Calculated properties

DFT (r2SCAN) gives Hf on Zr's site next to a vacancy of O in monoclinic ZrO2 in P21/c (charge +2, on the O site with 3 Zr at 2.05 to 2.16 Å) (remark: such values missed their lab check, which had only other elements) an initial-state Zr 3d binding-energy shift from the perfect crystal (one atom 2.9 Å from the defect's centre) of 0.38 eV, an initial-state Zr 3d binding-energy shift from the perfect crystal (one atom 3.3 Å from the defect's centre) of 0.47 eV, an initial-state Zr 3d binding-energy shift from the perfect crystal (one atom 3.8 Å from the defect's centre) of 0.55 eV, an initial-state Zr 3d binding-energy shift from the perfect crystal (one atom 4.4 Å from the defect's centre) of 0.26 eV and an initial-state Zr 3d binding-energy shift from the perfect crystal (one atom 5.7 Å from the defect's centre) of 0.51 eV.